First-principles data

Compound & Case & Method & Remark & Result \\
\hline
m-hafnium oxide & complex of a carbon substitutional on oxygen and an oxygen vacancy defect, charge -1, spin 1/2, on the O site with 4 Hf at a mean 2.20 Å and the O site with 3 Hf at a mean 2.08 Å, about C1 symmetry, nucleus: Hf with 7 O at 2.05 to 2.26 Å, 3.37 Å from the atom with the most spin & DFT-HSE06 & hardly checked against measurements for such a metal; the orbital term is left out, and may be large; the isotropic part lacks core polarization & isotropic ¹⁷⁷Hf hyperfine coupling a 19.3 MHz; axial ¹⁷⁷Hf hyperfine coupling b (A∥ = a + 2b) 0.44 MHz \\
N at the bcc Mo Σ5 (310)[001] symmetric tilt GB & one impurity atom per 0.78 nm² & DFT-PBEsol & only its sign in r2SCAN was checked against measurements & Rice-Wang change in the work of separation per solute atom (negative if embrittling) (solute left where the cleavage finds it) -0.84 eV \\